| Compound | Space group | Case | Functional | Remark | Average electron effective mass [m_0] | expt. |
|---|---|---|---|---|---|---|
| trigonal gallium aluminum nitride (GaAl2N3) | P3m1 | +3% [11-20]/[1-100] shear strain | PBE | - | 0.23 | - |
| tungstenite (tungsten(IV) sulfide) | P6_3/mmc | biaxial ε_∥ = +1.5%, (0001) plane | r2SCAN+rVV10 | - | 0.42 | - |
| monoclinic Ge4Si7Sn | Cm | +2.25% uniaxial deformation along [010], cell otherwise fixed | GFN1-xTB (tight binding) | doubtful: the gap is so narrow that the bands may be inverted | 0.34 | - |
| monoclinic ordered Ge0.5Si0.5O2 | P2_1/c | uniaxial [010] strain of +0.5% | PW91 | doubtful: the differences between the cells may be largely numerical noise or rounding | 0.36 | - |
| tetragonal barium aluminum hafnium oxide (BaAl2HfO6) | P4/mmm | - | r2SCAN | - | 0.60 | - |
| trigonal lead niobium oxide (Pb4Nb2O9) | P-3m1 | at a pressure of 2 GPa | SCAN | - | 0.75 | - |
| RbAsF6 | R-3 | - | PBEsol | - | 0.88 | - |
| InGaO3 | C2/m | - | LDA | - | 0.18 | - |
| HfSi7C8 | P3m1 | - | GFN1-xTB (tight binding) | doubtful | 5.60 | - |
| alpha-NaS | P-62m | +1% uniaxial strain along [11-20] | PBE | - | 0.36 | - |
| trigonal zirconium hafnium sulfide (ZrHf2S6) | P-3m1 | - | r2SCAN | - | 0.67 | - |
| monoclinic zirconium tin sulfide (ZrSn2S6) | C2/m | under biaxial strain of -2.25% in the (001) plane, other dimensions fixed | rev-vdW-DF2 | - | 0.65 | - |
| Sr2PbSn3O9 | P4/mmm | at 4 GPa | LAK | - | 0.27 | - |
| monoclinic indium gallium aluminum phosphide (In2GaAlP4) | Cm | - | PBEsol | - | 0.12 | - |
| LaTiNO2 | Pmma | at 15 GPa | r2SCAN | - | 0.46 | - |
| gamma-Si3N4 | Fd-3m | -0.75% biaxial strain in the (001) plane | PBEsol | - | 0.38 | Si3N4 (amorphous): electron mass 0.5 m_e (film, approximate value) |
| monoclinic magnesium bismuth vanadium oxide (MgBiVO5) | P2_1/c | under biaxial strain of +2.4% in the (001) plane, other dimensions fixed | PBEsol | doubtful | 2.80 | - |
| monoclinic Mg2Se3TeZn2 | Cm | - | revPBE | - | 0.14 | - |
| orthorhombic Br2HNaZn | Pmmm | at a pressure of 5 GPa | PBEsol | - | 0.66 | - |
| monoclinic potassium tin selenide (K2Sn2Se5) | C2/c | at a pressure of 1.5 GPa | PBEsol | - | 0.49 | - |
| trigonal Cd4S3Se3Zn2 | P3m1 | - | PBE+D3 | - | 0.10 | - |
| tetragonal ordered Hf0.5Ti0.5S2 | P-4m2 | - | revPBE | - | 0.15 | - |
| trigonal indium gallium aluminum sulfide (InGaAl2S6) | P-3m1 | - | LDA | - | 0.41 | - |
| monoclinic yttrium scandium gallium nitride (Y2Sc2GaN5) | C2/m | - | PBEsol | - | 0.30 | - |
| orthorhombic AlB3N4 | Imm2 | at a pressure of 1.5 GPa | PBE+D3(BJ) | doubtful | 0.86 | - |
| orthorhombic lithium sodium sulfide (LiNa5S6) | Amm2 | - | LDA | - | 0.33 | - |
| trigonal cesium rhodium copper carbide (Cs4RhCuC4) | P-3m1 | biaxial ε_∥ = +3%, (11-20) plane | PBEsol | doubtful | 0.57 | - |
| tetragonal barium tin titanium oxide (Ba2SnTiO6) | P4/mmm | +4.5% [100]/[001] shear strain | optB88-vdW | - | 0.37 | - |
| rhombohedral B4Fe3LaO12 | R32 | - | PBEsol | not the ground state; doubtful | 7.01 | - |
| orthorhombic GeHf2O8Si | Cmm2 | +1.8% [001]/[100] shear strain | r2SCAN | - | 0.76 | - |
| tetragonal barium zirconium titanium oxide (Ba2ZrTiO6) | I4mm | at the lattice parameters of Pb2ZrTiO6 | PBE | - | 0.66 | - |
| tetragonal Br3Cl3Cs2Sn2 | P4mm | biaxial ε_∥ = +1.6%, (110) plane | LDA | - | 0.36 | - |